DFT results

| formula | space group | case | observed | theory | remark | result |
|---|---|---|---|---|---|---|
| NiIr₂Ta | P4/mmm, No. 123 | - | - | PBEsol | - | lowest ω_opt(Γ) (< 0 if imaginary) 118.2 cm⁻¹ |
| Al₂Cs₂As₂S | C2/m, No. 12 | pressure: 2 GPa | - | r2SCAN | without LO-TO splitting | highest optical phonon frequency at Γ 434 cm⁻¹ |
| HgBa₂O₃ | R-3m, No. 166 | - | - | WC | - | formation energy -2.03 eV atom⁻¹ |
| B6P2AsSb3 | P3m1 | -1.6% biaxial strain in the (10-10) plane | - | r2SCAN+rVV10 | - | mean atomic volume 14.7 Å³ per atom |
| ordered Cd₀.₂Zn₀.₈Se₀.₂Te₀.₈ | R3m, No. 160 | under biaxial strain of -1.2% in the (10-10) plane | - | PET-MAD-S 1.6 (machine-learned potential) | - | lowest ω_opt(Γ) (< 0 if imaginary) 25.91 cm⁻¹ |
| ordered W₀.₂₅Mo₀.₇₅S₀.₂₅Se₁.₇₅ | P3m1, No. 156 | pressure: 1.5 GPa | - | GFN1-xTB (tight binding) | doubtful: it relaxed to a cell whose proportions differ from the given one's by over 8% | mean atomic volume 18.9 Å³ per atom |
| Al₆GaAs₇ | I-4m2, No. 119 | - | - | r2SCAN | without LO-TO splitting | highest optical phonon frequency at Γ 397 cm⁻¹ |
| Al₆Ga₃ZrHf₂ | Fmmm, No. 69 | under biaxial strain of +1.6% in the (001) plane | - | PBEsol | - | lowest ω_opt(Γ) (< 0 if imaginary) 70.71 cm⁻¹ |
| K₂RbFrOI₂ | I4mm, No. 107 | - | - | N12 | - | bulk elastic modulus 9 GPa |
| Ba₂P | I4₁/amd, No. 141 | - | - | HSE06 | - | density of electronic states g(E) within roughly 0.2 eV on either side of the Fermi level 0.565 states/eV per atom; Voigt–Reuss–Hill shear modulus 10.83 GPa; polycrystalline Young's modulus (Hill) 27.24 GPa; c11 49.39 GPa; c12 11.08 GPa; c13 10.57 GPa |
| Al₂CuAgTe₄ | I-4, No. 82 | under biaxial strain of +1% in the (100) plane | - | HSE06 | - | calculated band-gap energy 2.02 eV |
| Pt₂PdSrO₆ | Cmmm, No. 65 | under biaxial strain of +4.5% in the (100) plane | - | PBEsol+DMFT | - | long-time d-shell moment in the paramagnet (maximum over sites) 0.019 Bohr magnetons; largest instantaneous d-electron local moment 0.857 Bohr magnetons |
| Na2AgTlCl6 | R3 | - | - | GAM | - | formation energy -1.14 eV atom⁻¹ |
| Ag2CdSnTe4 | I-42m | - | - | PET-OMat-S (machine-learned potential) | - | mean atomic volume 34.9 Å³ per atom |
| Hf₂CO | P4/mmm, No. 123 | - | - | r2SCAN | doubtful | formation energy -1.80 eV atom⁻¹ |
| RhNbTaTi | F-43m, No. 216 | - | - | MVS | - | density of electronic states g(E) within roughly 0.2 eV on either side of the Fermi level 0.933 states/eV per atom |
| Zr2MoAu | P4/mmm | - | - | vdW-DF-cx | - | density of electronic states g(E) within roughly 0.2 eV on either side of the Fermi level 0.789 states/eV per atom; Fermi velocity averaged over the Fermi surface 3.971 10⁵ m/s |
| ordered Cs₀.₅K₁.₅AgAs | Pm, No. 6 | - | - | HLE16 | - | average high-frequency dielectric constant 5.120; zero-frequency electronic refractive index (directional average) 2.263 |
| SnAg₂MgSe₄ | P-42m, No. 111 | ε_[001] = -1.5%, uniaxial | - | r2SCAN | - | calculated band-gap energy 0.39 eV |
| NiZr₃O | Cmcm, No. 63 | under biaxial strain of -0.75% in the (010) plane | - | LDA | - | calculated band-gap energy 0.00 eV |
| CaMg2P2 | P-3m1 | -2.4% uniaxial strain along [0001] | - | r2SCAN | - | lowest ω_opt(Γ) (< 0 if imaginary) 173.2 cm⁻¹; direction-averaged lattice contribution to the thermal conductivity at room temperature 9.823 W/(m K); lattice contribution to the thermal conductivity normal to the c axis at room temperature 10.02 W/(m K); lattice thermal conductivity κL along c at room temperature 9.431 W/(m K); average lattice thermal conductivity of the isotopically pure crystal at room temperature 10.12 W/(m K) |
| cubic gallium mononitride | - | under biaxial strain of +2.4% in the (110) plane | unstrained GaN (zinc blende, F-43m): electronic permittivity 5.35 (single crystal, 300 K); unstrained GaN (zincblende, F-43m): refractive index 2.5 (at 413 nm) | PBEsol | - | lowest ω_opt(Γ) (< 0 if imaginary) 489.5 cm⁻¹; average high-frequency dielectric constant 6.236; zero-frequency electronic refractive index (directional average) 2.497 |
| MgRbP | P4/nmm, No. 129 | - | - | CAM-B3LYP | - | calculated band-gap energy 4.92 eV |
| BaNb₂O₆ (barium metaniobate) | C2/m, No. 12 | uniaxial [001] strain of -2.4%, laterally clamped | - | SevenNet-l3i5 (machine-learned potential) | - | strain energy 4.073 meV atom⁻¹; uniaxial stress (tension positive) -3.462 GPa |